DFT results

Q: What does revPBE give for trigonal TiSn$_{2}$S$_{3}$Se$_{3}$ [#156]?
A: The calculated smallest direct gap is 0.326 eV.

Q: What does GFN1-xTB (tight binding) give for 19H-silicon carbide (biaxial ε$_{∥}$ = -0.5%, (10$\bar{1}$0) plane)?
A: The calculated smallest direct gap is 3.049 eV.
Measurements on unstrained SiC (3C, F-43m) find a smallest direct gap of 6.0 eV (298 K).

Task: estimate the PBEsol result for rhombohedral Li$_{3}$BiSe$_{3}$ (lithium bismuth selenide) [#161].
Answer: calculated smallest direct gap 2.351 eV

Task: estimate the HSE06 result for cubic magnesium indium sulfide (MgIn$_{2}$S$_{4}$) [#227].
Answer: calculated smallest direct gap 2.793 eV

Task: estimate the PBE result for monoclinic YScAlN$_{3}$ (yttrium scandium aluminum nitride) [#6].
Answer: calculated smallest direct gap 0.666 eV

Task: estimate the PBE result for diaspore (AlHO$_{2}$) [#62].
Answer: calculated smallest direct gap 5.577 eV

Q: What does PBEsol give for TiO2 [P3221]?
A: The calculated smallest direct gap is 3.472 eV.
As measured, TiO2 (anatase, I41/amd) has a smallest direct gap of 3.5 eV.

Task: estimate the GLLB-SC result for monoclinic Cd$_{5}$HgSTe$_{5}$ [#8].
Answer: calculated smallest direct gap 0.975 eV